| crystal | space group | system | method | remark | result |
|---|---|---|---|---|---|
| Mo2SSeTe2 | Pm, No. 6 | constrained to the Ti2SSeTe2 lattice | r2SCAN+rVV10 | - | mean nearest-neighbour (NN) spacing 2.571 Å; mean bond length between the Mo site and its 6 nearest neighbours 2.666 Å |
| Ga2CdZnZr8 | P422, No. 89 | - | DFT (LDA) | - | atomic volume 19.6 Å³/atom |
| CuV3 | Pm-3n, No. 223 | - | DFT-PBEsol | - | magnetic moment 0.18 μB/atom |
| SnCdPAs | I212121, No. 24 | - | DFT-HSE06 | - | calculated minimum direct energy gap 0.733 eV; mh* (harmonic average over directions) 0.126 mₑ |
| HfZr2Ru3 | P4/mmm | -3% uniaxial strain along [001] | DFT-r2SCAN | - | atomic volume 16.9 Å³/atom |
| Y2AsBi | P4/nmm, No. 129 | - | DFT-PBEsol | doubtful: the cell is unstable against strain in DFT | second-order elastic constant C11 -110.2 GPa; second-order elastic constant C12 203.0 GPa; second-order elastic constant C13 29.51 GPa; second-order elastic constant C33 76.57 GPa; second-order elastic constant C44 -2.54 GPa |
| CaAu2Al | P63/mmc | - | SOGGA | - | formation energy -0.62 eV atom⁻¹ |
| In4SiGe3P4 | Cm, No. 8 | - | DFT-PBEsol | - | bulk modulus B 67 GPa |
| Sc3C2 | P-3m1, No. 164 | P = 15 GPa | DFT-HSE06 | without LO-TO splitting | ω_max(Γ) 621 cm-1 |
| Ge3Sn3C2 | R3m, No. 160 | - | HSE03 | - | average DOS within approximately ±0.2 eV of the Fermi level 0.161 states/eV per atom |
| O | P42/mnm | at 3 GPa | DFT (LDA) | - | lowest ω_opt(Γ) (< 0 if imaginary) 79.03 cm-1 |
| Ba4N2HBr | R-3m, No. 166 | - | DFT-r2SCAN | - | mh* (harmonic average over directions) 1.467 mₑ |